Calculated properties

Formula	Space group	System	Theory	Remark	Result
Sn4As3	No. 166	(10-11)-oriented surface, 10.6 Å slab	DFT-PBEsol	-	density of states within about 0.2 eV of the Fermi level 0.411 states/eV per atom
Nb2TaCN2	No. 107	(1 1 0)-oriented surface, 6.6 Å slab	DFT-r2SCAN	-	density of states within about 0.2 eV of the Fermi level 0.449 states/eV per atom
In	No. 220	(0 0 1)-oriented surface, 3.9 Å slab	DFT (LDA)	-	density of states within about 0.2 eV of the Fermi level 1.058 states/eV per atom
WSiC2	No. 186	(11-20)-oriented surface, 4.7 Å slab	DFT-PBE	doubtful	density of states within about 0.2 eV of the Fermi level 0.328 states/eV per atom
Zr3Al	P63/mmc	(0001) surface, 7.5 Å film	DFT-r2SCAN	-	density of states within about 0.2 eV of the Fermi level 1.636 states/eV per atom
bcc W	-	-	revPBE	-	density of states within about 0.2 eV of the Fermi level 0.445 states/eV per atom; mean Fermi velocity 7.871 10⁵ m/s
ordered Hf0.5Ti0.5Si	No. 31	-	RPBE	-	density of states within about 0.2 eV of the Fermi level 0.265 states/eV per atom
HfSTe	P3m1	-	PBE+D3(BJ)	-	density of states within about 0.2 eV of the Fermi level 0.223 states/eV per atom; mean Fermi velocity 3.856 10⁵ m/s
B1 CdO	-	(1 1 0)-oriented surface, 5.0 Å slab	BLYP	-	density of states within about 0.2 eV of the Fermi level 0.341 states/eV per atom
MoIr	No. 187	(11-20)-oriented surface, 5.5 Å slab	SCAN	-	density of states within about 0.2 eV of the Fermi level 1.027 states/eV per atom
ordered W0.5Mo0.5	No. 65	(0 1 0)-oriented surface, 13.5 Å slab	DFT-PBEsol	-	density of states within about 0.2 eV of the Fermi level 0.684 states/eV per atom
NbS2	No. 136	(1 0 0)-oriented surface, 15.0 Å slab	DFT (LDA)	-	density of states within about 0.2 eV of the Fermi level 0.618 states/eV per atom
Ti2CN	R-3m	-	DFT-PBE	-	density of states within about 0.2 eV of the Fermi level 0.336 states/eV per atom; mean Fermi velocity 5.936 10⁵ m/s
NbSiAs	P4/nmm	(100) surface, 8.8 Å film	DFT-PBE	-	density of states within about 0.2 eV of the Fermi level 0.507 states/eV per atom
EuZn2PAs	P3m1	-	DFT-r2SCAN	-	density of states within about 0.2 eV of the Fermi level 0.414 states/eV per atom; spin polarisation near the Fermi level 97.90 %; largest spin moment on one atom 6.506 μB
CoCuSi2	Pmc21	(010) surface, 5.6 Å film	DFT-r2SCAN	-	density of states within about 0.2 eV of the Fermi level 0.604 states/eV per atom
Cu6Zn	No. 12	-	DFT-PBEsol	-	density of states within about 0.2 eV of the Fermi level 0.294 states/eV per atom
AuCu2Sn	Cmcm	(010) surface, 9.6 Å film	DFT-PBEsol	doubtful	density of states within about 0.2 eV of the Fermi level 0.370 states/eV per atom
L10 NiCu	P4/mmm	(110) surface, 3.5 Å film	DFT-r2SCAN	doubtful	density of states within about 0.2 eV of the Fermi level 1.698 states/eV per atom
LaSbTe	No. 129	-	optB88-vdW	doubtful	density of states within about 0.2 eV of the Fermi level 0.212 states/eV per atom
NbO	-	(110)-oriented film, approximately 8 Å thick, with W on the outermost Nb sites	DFT-r2SCAN	-	density of states within about 0.2 eV of the Fermi level 0.449 states/eV per atom
SiSn	R-3m	-	DFT-PBE	-	density of states within about 0.2 eV of the Fermi level 0.233 states/eV per atom
WGeSi	No. 107	-	DFT-PBEsol	-	density of states within about 0.2 eV of the Fermi level 0.161 states/eV per atom; mean Fermi velocity 4.928 10⁵ m/s
simple cubic Ge	No. 221	(0 0 1)-oriented surface, 16.3 Å slab	RPBE	-	density of states within about 0.2 eV of the Fermi level 0.468 states/eV per atom
Ta2WSi6	No. 21	(0 0 1)-oriented surface, 6.6 Å slab	DFT-PBE	-	density of states within about 0.2 eV of the Fermi level 0.798 states/eV per atom
TiTaN	No. 65	-	DFT-PBEsol	-	density of states within about 0.2 eV of the Fermi level 0.545 states/eV per atom
PdAu	No. 187	-	DFT-PBE	-	density of states within about 0.2 eV of the Fermi level 0.595 states/eV per atom; mean Fermi velocity 5.542 10⁵ m/s
RhPb2	No. 140	(1 0 1)-oriented surface, 4.4 Å slab	DFT-PBE	-	density of states within about 0.2 eV of the Fermi level 0.817 states/eV per atom
CdI2-type PtSe2	-	free-standing 2D crystal, 3-layer-thick film	PBE+D3(BJ)	doubtful	density of states within about 0.2 eV of the Fermi level 0.179 states/eV per atom
oP10-CrB4	-	(0 1 0)-oriented surface, 8.2 Å slab	DFT (LDA)	-	density of states within about 0.2 eV of the Fermi level 0.338 states/eV per atom
ordered Hf0.5Zr0.5SeTe	No. 6	free-standing 2D crystal, 2-layer-thick film	DFT-PBEsol	-	density of states within about 0.2 eV of the Fermi level 0.204 states/eV per atom
FeRu	Fd-3m	(001) surface, 5.5 Å film	optB88-vdW	not the ground state	density of states within about 0.2 eV of the Fermi level 1.670 states/eV per atom; spin polarisation near the Fermi level 0.85 %; largest spin moment on one atom 2.814 μB